## a-InGaZnO4, O atom (bonded to 3 In and 1 Zn; 2.41 Å from the defect) at interstitial H (charge -1; as H on metal; nearest metals Zn at 1.6 Å, Zn at 1.8 Å, In at 2.7 Å, In at 2.7 Å and Zn at 3.2 Å)
r2SCAN results
remark: not checked against measurements; a learned potential made the glass; usually not the lowest form at this charge; includes a lasting rearrangement of the glass; without the cell's charged background, about 0.2 eV higher per unit of positive charge; with the core hole its sign may differ
initial-state O 1s core-level binding energy shift relative to the O average in the defect-free film: 0.01 eV
initial-state oxygen 1s core-electron binding energy minus that of the same atom without the defect: -0.28 eV

## c-Si, interstitial iron complexed with interstitial hydrogen, total magnetic moment 3 μB for q = +2 and 2 μB for q = +1, metastable configuration at q = +2
HISS results
remark: this method missed its lab check
(+2/+1) level relative to the valence band maximum: 0.40 eV
(+2/+1) level's depth below the conduction band minimum: 1.02 eV

## LiF(100), reaction Li* + F* + 2 PMe3(g) → Li vacancy + LiF(PMe3)2(g) at a top Li atom (originally bonded to 5 F), 1.18 nm² cell
r2SCAN+rVV10 results
remark: not checked against measurements
overall ΔE per removed atom: 2.75 eV

## the reaction SiCl3CH3* → SiCl2CH3* + Cl* on Mo(110)
harmonic transition-state theory on RPBE//rev-vdW-DF2 results
remark: the saddle is mainly another motion than the bond's breaking; the reactant is unbound in this method, so this means little
log10 of the forward rate constant in s⁻¹ at 200 °C: 7.7
log10 of the forward rate constant in s⁻¹ at 300 °C: 8.4
log10 of the forward rate constant in s⁻¹ at 400 °C: 9.0

## a-Ga2O3, Ga atom (bonded to 5 O; 3.98 Å from the defect) at interstitial H (charge +1; as a hydroxyl; nearest metals Ga at 2.3 Å, Ga at 2.3 Å, Ga at 2.8 Å, Ga at 2.8 Å and Ga at 3.2 Å)
LAK on r2SCAN geometries results
remark: such values missed their lab check; a learned potential made the glass
nuclear quadrupole coupling constant C_Q of ⁷¹Ga: 18.3 MHz

## dissociative ionization of gas-phase HfF4(C2H4) by electron impact to give HfF3(C2H4)⁺ + F + 2e⁻
PBE0-D3(BJ)//ωB97X-D3(BJ) results
remark: not checked against measurements
0 K thermochemical limit for the reaction: 13.05 eV

## reaction 2 Ir(EtCp)(cod)(g) + 9 Al(CH3)3(g) → Ir2Al9(s) + 57/2 C2H4(g) + 9/2 H2(g), cod: 1,5-cyclooctadiene
CCSD(T) with measured sublimation enthalpies and rev-vdW-DF2's formation energy of the solid results
enthalpy of reaction at 298 K: 12.11 eV

## [Al(H2O)6]³⁺(aq) + C2H6O7P2²⁻(aq) ⇌ [Al(C2H6O7P2)(H2O)5]⁺(aq) + H2O, ligand, in any protonation state: 1-hydroxyethane-1,1-diphosphonate
PBE0-D3(BJ)/SMD//B3LYP-D4 with 12 explicit outer waters results
remark: the same calculation in ωB97M-V/SMD missed its lab check; the method's mean absolute error on like measurements is 2.2 log units
log10 of the stability constant at 25 °C: 8.9

## m-HfO2, interstitial rhodium, charge -1, atom: Hf with 7 O at 2.10 to 2.30 Å and 1 Rh at 2.71 Å, 2.7 Å from the defect
HSE06 ΔSCF on r2SCAN geometries results
remark: such values missed their lab check, which had only other elements; the frozen core may make Hf's shifts 10 to 20% too large
Hf 4f core-level shift relative to the perfect crystal: -0.87 eV

## cyclo[C(C)CCCCHCH](ads) on Ru(10-15)
optB88-vdW//rev-vdW-DF2 results
remark: the same calculation in rev-vdW-DF2 missed its lab check
energy of formation from CH4(g) and H2(g): 8.11 eV

## bare Ge(100), with buckled dimers (p(2×2)), Al atom (in CH3AlCl; bonded to C and Cl, and to 2 Ge of the surface) of reacted AlMe2Cl (split into CH3AlCl (on Ge) and CH3 (on Ge)), coverage 0.78 per nm²
r2SCAN on r2SCAN+rVV10 geometries results
remark: other products may be lower
ground-state QTAIM charge of Al: 2.12 e
Bader charge of Al with the core hole (hole charge included): 1.49 e
extra electrons in the adsorbate's Bader volumes with the core hole relative to the ground state (overestimate of charge transfer): 1.19

## Cu3Ge (space group Pmmn), glide by [001] on the (010) slip plane, sheared between atomic layers spaced 2.08 Å, unit-cell edges in the order b < c < a
r2SCAN results
magnitude of the slip displacement vector: 4.530 Å

## vacuum-separated ZrO2 (201) slab containing 5 cation planes and constructed from the antipolar orthorhombic structure (space group Pbca), orientation given in the axes of a 10.1 × 5.3 × 5.1 Å cell, both faces clean
one-shot HSE06 on r2SCAN+rVV10 orbitals and geometries results
remark: not checked against measurements; it may have no barrier to the lower form; only metastable; the k-mesh can miss a band edge
electron affinity from the bulk band edge for the surface with the higher vacuum level: 2.16 eV
electron affinity measured from the bulk EC to the lower of the two surface vacuum levels: 1.87 eV

## methylated a-SiO2 slab modeling SiOCH, bearing 2.8 Si-CH3 groups and 1.4 OH groups per nm², tricarbonyl(trimethylenemethane)ruthenium adsorbed on a full inhibitor layer of butyltrihydroxysilane (bound by Si(nBu)(OH)3 → SiC4H11O3* + H*; 2.8 per nm²), lateral cell area: 1.45 nm²
r2SCAN+rVV10 results
remark: not checked against measurements; one patch of a glass that a learned potential made; the slab may have a lower form
adsorption energy for molecular (undissociated) adsorption, negative if favourable: -0.62 eV

## gas-phase EI fragmentation pathway NbF2Cl2 + e⁻ → NbFCl2 + F⁺ + 2e⁻
r2SCAN-D4//ωB97X-D3(BJ) results
remark: not checked against measurements
0 K thermochemical limit for the reaction: 23.21 eV

## beta-Si3N4 (space group P63/m), interstitial titanium, μ_tot(q = -1) = 1 μB, μ_tot(q = -2) = 0 μB
r2SCAN + one-dimensional multiphonon theory with HSE06 coupling results
remark: one charge is never the lowest (negative U); such values missed their lab check badly, and real capture can be far faster
electron capture cross section by direct multiphonon emission at room temperature for the defect in charge state -1: 1.4e-17 cm²